## non-crystalline Al₂O₃ carrying 7.2 fluorine atoms per nm² of surface, Cl atom (bonded to Al; one of 2 alike) of intact adsorbed AlCl3, coverage = 0.90/nm2
PBEsol ΔSCF on r2SCAN+rVV10 geometries results
remark: its lab check passed, but had no case like this; one small patch, and a learned potential made the glass; the surface is metastable, as it has a lower form; a bond of the surface opens
Cl 2p3/2 BE (vs. E_vac of the adsorbate-free surface, one-point calibration to experiment): 205.14 eV

## bare Mo(110) surface, Cl atom (in Cl3Si; bonded to Si, and to Mo of the surface) of the adsorbed product of the step SiCl4 → SiCl3* + Cl*, coverage = 0.89/nm2
PBEsol ΔSCF on r2SCAN+rVV10 geometries results
remark: its lab check passed, but had no case like this; the product may have lower forms
Cl 2p3/2 XPS peak position on a Fermi-referenced binding-energy scale calibrated with one measured line: 199.35 eV

## clean (001) face of HfO₂ in the monoclinic phase, Cl atom (in BCl2; bonded to B, and to 2 Hf of the surface) of reacted BCl3 (split into BCl2 (on Hf and O) and Cl (on Hf)), coverage = 0.95/nm2
PBEsol ΔSCF on r2SCAN+rVV10 geometries results
remark: its lab check passed, but had no case like this; the surface is metastable, as it has a lower form; other products may be lower
Cl 2p3/2 BE (vs. E_vac of the adsorbate-free surface, one-point calibration to experiment): 205.09 eV

## bare Ru(0001) surface, Cl atom (bonded to 3 Ru of the surface; one of 3 alike) of the adsorbed product of the step TiCl2* → TiCl* + Cl* (earlier: TiCl4 dissociates at its bond to Cl, then the fragment gives Cl to the face), coverage = 0.99/nm2
RPBE ΔSCF on r2SCAN+rVV10 geometries results
remark: its lab check passed, but had no case like this; the product may have lower forms
Cl 2p3/2 XPS peak position on a Fermi-referenced binding-energy scale calibrated with one measured line: 198.94 eV

## β-Si₃N₄(0001) surface with 6.0 OH and 6.0 NH groups per nm², Cl atom (in Cl3Hf; bonded to Hf; one of 3 alike) of the adsorbed product of the step O-H* + HfCl4 → O-HfCl3* + HCl, coverage = 0.67/nm2
PBEsol ΔSCF on r2SCAN+rVV10 geometries results
remark: its lab check passed, but had no case like this; the surface is metastable, as it has a lower form; the product may have lower forms
Cl 2p3/2 BE (vs. E_vac of the adsorbate-free surface, one-point calibration to experiment): 205.44 eV

## amorphous SiO2 with 4.1 OH per nm², Cl atom (bonded to Ta; Cl-Ta 2.33 Å; one of 4 alike) of intact adsorbed TaCl5, coverage 0.69 per nm²
PBEsol ΔSCF on r2SCAN+rVV10 geometries results
remark: its lab check passed, but had no case like this; one small patch, and a learned potential made the glass; the surface is metastable, as it has a lower form
Cl 2p3/2 BE (vs. E_vac of the adsorbate-free surface, one-point calibration to experiment): 204.49 eV

## Si(100)-(2×1), with one NH2 and one H on each dimer, and every NH2 on the same side of the row, Cl atom (bonded to Si; one of 2 alike) of intact adsorbed SiHCl3, coverage 0.85 per nm²
PBEsol ΔSCF on r2SCAN+rVV10 geometries results
remark: its lab check passed, but had no case like this
Cl 2p3/2 BE (vs. E_vac of the adsorbate-free surface, one-point calibration to experiment): 203.77 eV

## Ir(111)-(2×2)-O (θ = 1/4, fcc sites), Cl atom (in Cl2Si; bonded to Si, and to Ir of the surface) of reacted Si2Cl6 (split into Cl2Si (on Ir and O), Cl3OSi (with O from the slab, on Ir) and Cl (on Ir)), coverage = 0.98/nm2
r2SCAN ΔSCF on r2SCAN+rVV10 geometries results
remark: its lab check passed, but had no case like this; other products may be lower
Cl 2p3/2 XPS peak position on a Fermi-referenced binding-energy scale calibrated with one measured line: 198.82 eV

## bare RuAl (110) substrate, Cl atom (bonded to W; one of 3 alike) of intact adsorbed WCl6, coverage = 1.00/nm2
PBEsol ΔSCF on r2SCAN+rVV10 geometries results
remark: its lab check passed, but had no case like this; at best metastable, as a reacted form is lower; a charge-transfer final state, so the main line may lie higher
Cl 2p3/2 XPS peak position on a Fermi-referenced binding-energy scale calibrated with one measured line: 198.08 eV

## amorphous InGaZnO₄ surface with OH at an areal density of 6.9 nm⁻², Cl atom (bonded to Si; one of 2 alike) of intact adsorbed Si2Cl6, coverage = 0.86/nm2
HSE06 ΔSCF on r2SCAN+rVV10 geometries results
remark: its lab check passed, but had no case like this; one small patch, and a learned potential made the glass; the surface is metastable, as it has a lower form; at best metastable, as a reacted form is lower; a bond of the surface opens
Cl 2p3/2 BE (vs. E_vac of the adsorbate-free surface, one-point calibration to experiment): 204.55 eV

## bare Co(0001) surface, Cl atom (in Cl2Si; bonded to Si; one of 2 alike) of reacted SiCl4 (split into Cl2Si (on Co) and 2 × Cl (on Co)), coverage = 1.19/nm2
PBEsol ΔSCF on r2SCAN+rVV10 geometries results
remark: its lab check passed, but had no case like this; other products may be lower
Cl 2p3/2 XPS peak position on a Fermi-referenced binding-energy scale calibrated with one measured line: 198.92 eV